Q: What does a learned potential, quasi-harmonic to first order, on a structure that the potential relaxed and DFT didn't give for Cu₂NiO₃ [Pmmn]?
A: The linear thermal expansion coefficient αc at 300 K calculated with a machine learning interatomic potential is 13.4 ×10⁻⁶ K⁻¹.

Task: estimate the a learned potential, quasi-harmonic to first order, on a structure that the potential relaxed and DFT didn't result for CoTi2O5 [Cmcm].
Answer: linear thermal expansion coefficient αc at 300 K calculated with a machine learning interatomic potential 7.4 ×10⁻⁶ K⁻¹

In the lab, SiO2 (low quartz, P3121) shows a linear thermal expansion coefficient of 14 10⁻⁶/K (along c, 273 to 833 K).
Task: estimate the a learned potential, quasi-harmonic to first order, on a structure that the potential relaxed and DFT didn't result for SiO₂ (silicon(IV) oxide) [P3₁21].
Answer: linear thermal expansion coefficient αc at 300 K calculated with a machine learning interatomic potential 5.7 ×10⁻⁶ K⁻¹

Task: estimate the a learned potential, quasi-harmonic to first order, on a structure that the potential relaxed and DFT didn't result for Ti3SiO [Cmcm].
Answer: linear thermal expansion coefficient αc at 300 K calculated with a machine learning interatomic potential 7.0 ×10⁻⁶ K⁻¹

Measurements on ZrSiO4 (I41/amd) find a linear thermal expansion coefficient of 6.2 10⁻⁶/K (single crystal, along c, average coefficient).
Task: estimate the a learned potential, quasi-harmonic to first order, on a structure that the potential relaxed and DFT didn't result for zircon (ZrSiO₄).
Answer: linear thermal expansion coefficient αc at 300 K calculated with a machine learning interatomic potential 4.1 ×10⁻⁶ K⁻¹

Task: estimate the a learned potential, quasi-harmonic to first order, on a structure that the potential relaxed and DFT didn't result for double perovskite LiBa₂ReO₆.
Answer: linear thermal expansion coefficient αc at 300 K calculated with a machine learning interatomic potential 16.9 ×10⁻⁶ K⁻¹

Task: estimate the a learned potential, quasi-harmonic to first order, on a structure that the potential relaxed and DFT didn't result for ZnTi₄N₃ [Cmcm].
Answer: linear thermal expansion coefficient αc at 300 K calculated with a machine learning interatomic potential 6.9 ×10⁻⁶ K⁻¹